First-principles data

| formula | case | method | remark | result |
|---|---|---|---|---|
| hydroxylated monoclinic HfO2(001) surface bearing 7.6 bridging OH/nm², after 0.9 OH/nm² were substituted by F | reaction OH(surface) + HF(g) → F(surface) + H2O(g), lateral cell area of 1.05 nm² | HSE06//r2SCAN+rVV10 | not checked against measurements | mean ΔE_rxn from zero up to this coverage -0.49 eV |
| S adsorbed on clean Al(111), coverage 3.6 nm⁻² | reaction H2S(g) → S(surface) + H2(g), lateral cell area of 0.83 nm² | rev-vdW-DF2//r2SCAN+rVV10 | r2SCAN+rVV10 missed its lab check | mean ΔE_rxn from zero up to this coverage -1.83 eV |
| hydroxylated low-cristobalite SiO2(101) with 4.9 non-geminal silanols per nm², after 3.7 HF per nm² have adsorbed | reaction HF(g) → HF(surface, split or whole), lateral cell area of 1.63 nm² | RPA@PBEsol//r2SCAN+rVV10 | not checked against measurements | mean ΔE_rxn from zero up to this coverage -0.80 eV |
| O adsorbed on clean Cu(110), coverage 2.8 nm⁻² | reaction 1/2 O2(g) → O(surface), lateral cell area of 0.72 nm² | rev-vdW-DF2//r2SCAN+rVV10 | r2SCAN+rVV10 missed its lab check; a rebuilt layer, which a real surface needn't reach | mean ΔE_rxn from zero up to this coverage -1.82 eV; interval-averaged reaction energy (coverage from 1.4/nm² to the current coverage) -1.99 eV |